First-principles data

molybdenum (Mo) (Im-3m, No. 229), neutral vacancy / PBEsol on rescaled r²SCAN geometries (remark: not checked against measurements) / formation enthalpy 2.96 eV [measured: Mo (Im-3m): vacancy formation energy 3 eV (positron annihilation)]
TiN(100) (clean surface), reaction [C2H3O2]* + Zr(NMe2)4 → NMe2* + [C2H3O2]Zr(NMe2)3* (Zr(NMe2)4 = tetrakis(dimethylamido)zirconium) at a full inhibitor layer of acetic acid (bound by AcOH → C2H3O2* + ½ H2; 5.6 per nm²), surface cell area 1.78 nm² / optB88-vdW//r²SCAN+rVV10 (remark: not checked against measurements; a higher saddle may lie on the way; an unconfirmed saddle) / apparent activation energy relative to the separated reactants 1.48 eV
surface decomposition of CO2* to CO* + O* on the Si termination of Mo3Si(110) / r²SCAN+rVV10//rev-vdW-DF2 (remark: not checked against measurements) / reaction energy at infinite separation of the adsorbed species -1.10 eV
amorphous InGaZnO4 (cooled at 270 K/ps), Zn atom (bonded to 4 O and 1 H; to 4 O without the defect; 1.71 Å from the defect) at interstitial H (charge -1; as H on metal; nearest metals Zn at 1.7 Å, Zn at 1.7 Å, Zn at 2.4 Å, Zn at 2.5 Å and Zn at 3.0 Å) / HSE06 on r²SCAN geometries (remark: such values missed their lab check; a learned potential made the glass; usually not the lowest form at this charge; the sign means little, as η is near 1) / ⁶⁷Zn quadrupolar coupling constant C_Q -21.7 MHz
wurtzite-structure AlN with 12.5% cation-site occupancy by hafnium and 4.17% charge-compensating metal-site vacancies, single-domain, fully relaxed Al40Hf6N48 supercell, one special quasi-random structure / r²SCAN+rVV10 (remark: not checked against measurements) / elastic modulus C11 341 GPa / elastic modulus C12 142 GPa / elastic modulus C13 115 GPa / elastic modulus C33 263 GPa / elastic modulus C44 108 GPa
Al(CH3CH(CH2)CH3)F* on Al-terminated Al3Ti(110) / rev-vdW-DF2 (remark: this method missed its lab check) / formation energy referenced to solid Al and gas-phase CH4, HF and H2 -0.16 eV
beta-trisilicon tetranitride, Ge atom occupying a Si lattice site, charge -1, spin 1/2, about Cs symmetry, nucleus: Si with 4 N at 1.73 to 1.74 Å, 4.51 Å from the atom with the most spin / PBEsol on HSE06 geometries (remark: this charge is never the stable one; the isotropic part lacks core polarization) / ²⁹Si isotropic hyperfine coupling constant -23.4 MHz / anisotropic ²⁹Si hyperfine constant b (A∥ = a + 2b) -0.75 MHz
Hf-substituted perovskite SrTiO3 (1 Hf on Ti sites per 4 formula units), (111) film clamped to the lattice of SrRuO3, space group P1, pseudocubic axes a ≤ b ≤ c / DFT-LDA (remark: the same calculation in r2SCAN+rVV10 missed its lab check; for one orientation of the dopants; the cell is polar, so this may be a frozen ferroelectric's response; r2SCAN+rVV10 missed a lab check of how strain shifts anatase's soft mode; omits the quantum motion that keeps real SrTiO3 non-polar) / wavenumber of the soft transverse optical phonon polarised along a 52 cm⁻¹ / soft phonon frequency for polarization along b 72 cm⁻¹ / soft-mode wavenumber along c 137 cm⁻¹ / soft-mode share of the a-axis lattice permittivity 0.21 / soft-mode fraction of the ionic dielectric tensor component ε_ion,bb 0.17 / proportion of the ionic dielectric response along c arising from the soft phonon 0.19
3C-SiC:Ga (F-43m, [Ga] = 1.5×10²¹ cm⁻³, 3.12% of Si sites), periodically repeated neutral dopants, lattice constants fixed at the undoped r2SCAN values, no SOC / r²SCAN (remark: not checked against measurements) / ratio of doped to pristine band group velocity at the Fermi level, with supercell folding corrected for 0.96 / unfolded spectral weight at the Fermi level 78 % / Ga-projected weight of the band at E_F 5.8 % / fraction of the band on the replaced host atom prior to doping, at the Fermi surface 0.8 %
surface reaction CH2CCH2_ads → CH2CCH_ads + H_ads on single-crystal Cu(111) / harmonic transition-state theory on RPBE//rev-vdW-DF2 (remark: the reactant is unbound in this method, so this means little) / log10 k_f(200 °C) in s⁻¹ 2.5 / log10 k_f(300 °C) in s⁻¹ 4.4 / log10 k_f(400 °C) in s⁻¹ 5.7
gas-phase electron–ReO3H collision process yielding the ReO2H⁺ fragment ion, a neutral O atom and 2 free electrons / ωB97M-V//ωB97X-D3(BJ) (remark: not checked against measurements) / E_th (thermochemical, 0 K) 15.97 eV
monoclinic HfO2 (P21/c), interstitial Ta, charge 0, spin 1/2, about C1 symmetry, nucleus: Ta with 6 O at 2.07 to 2.35 Å and 3 Hf at 2.60 to 2.83 Å, part of the defect and with the most spin / DD-PBE0 on HSE06 geometries / site spin magnetisation (Voronoi-cell integration) 0.366 electrons
SiH2-Si + F⁻ reaction in water (Si–Si cleavage, (100)-like edge of the H-capped Si10 cage), plus 3 explicit H2O, etchant conc. 1 M, proceeding directly with no adduct on a path other than the lowest found / LC-ωPBE-D3(BJ)/SMD//B3LYP-D4 (remark: this method missed its lab check; rough, as a constrained structure stands in for a saddle) / activation free energy at 25 °C (largest rise from the reactants or any earlier minimum) 117.7 kJ mol⁻¹
reactant complex of the gas-phase ligand exchange Cu(dmap)2 + SiH2Cl2 → Cu(dmap)Cl + SiH2ClOCH(CH2N(CH3)2)(CH3), doublet; dmap: 1-dimethylamino-2-propoxide / ωB97M-V//ωB97X-D3(BJ) (remark: not checked against measurements) / H_rel (298 K, separated reactants as zero) -68.8 kJ mol⁻¹
gaseous InMe(NMe3), name: methyl(trimethylamine)indium / ωB97M-V//ωB97X-D3(BJ) / In 5s contribution to the hole orbital after ionisation without geometry relaxation 32 % / C 2p contribution to the hole orbital after ionisation without geometry relaxation 29 % / In 5p contribution to the hole orbital after ionisation without geometry relaxation 26 % / fraction of the orbital vacated by vertical ionization not spanned by the occupied free-atom shells 4 % / rms radius of the hole orbital for vertical ionization 2.1 Å
amorphous Ga2O3 (a-Ga2O3), Ga atom (bonded to 5 O; to 4 O without the defect; 3.67 Å from the defect) at an O vacancy (charge 0; the missing O was bonded to 3 Ga; nearest metals Ga at 1.6 Å, Ga at 1.6 Å, Ga at 1.9 Å, Ga at 3.4 Å and Ga at 3.5 Å) / LAK on r²SCAN geometries (remark: such values missed their lab check; a learned potential made the glass) / nuclear quadrupole coupling constant C_Q of ⁷¹Ga -33.4 MHz